When the gas-phase silylation Ir(CH2CHCH2)(CO)3 + Si2H6 → Ir(SiH3)(CO)3 + SiH3CH2CHCH2 is calculated with PBE0-D3(BJ)//ωB97X-D3(BJ) (remark: not checked against measurements; DFT didn't confirm the whole path; part of the path wasn't followed, so the barrier may be higher), the relative enthalpy ΔH of the singlet TS in step 2 of 2 at 298 K (separated reactants as zero) is 65.8 kJ/mol. We ran r²SCAN on holes self-trapped as a peroxide in the +2 charge state in amorphous indium zinc oxide (In:Zn atomic ratio 1:1) (charge +2, as a peroxide ion, with O bonded to In at 2.15 Å, In at 2.36 Å, and O bonded to Zn at 1.92 Å, Zn at 2.06 Å) (remark: a learned potential made the glass) and found that its O–O bond length is 1.495 Å, its highest harmonic vibrational frequency of the defect atoms (host fixed) is 853 cm^-1 and its mean Bader charge on those oxygen atoms is -0.69 e. We ran HSE06-D3(BJ)//r²SCAN+rVV10 on the etch step (*N)2(*NH)Si(OCH3) + H2O(g) → (*N)2Si(OCH3)(OH)···*NH2 (H2O adding across the Si-N back bond (to *NH)) on β-Si3N4(0001) with NH2 and NH coverages of 6.0 and 6.0 nm⁻² (1.50 nm² supercell) (remark: r2SCAN+rVV10 missed its lab check on barriers) and found that its E_a (from the adsorbed state) is 2.00 eV, its saddle-point energy relative to the separated-reactant asymptote is 1.52 eV and its reverse barrier is 0.60 eV. When NH2 on NH-precovered Ru(0001) (9.8 NH/nm²) (1.02 nm² surface supercell) is calculated with optB88-vdW//rev-vdW-DF2 (remark: the same calculation in rev-vdW-DF2 missed its lab check on clean surfaces; the layer rearranges into a higher form than its reference, and a lower one may exist), the formation energy relative to NH3(g) and H2(g) is 0.05 eV and the change in adsorbate binding energy from the clean surface (positive = weakened, negative = strengthened) is 0.78 eV.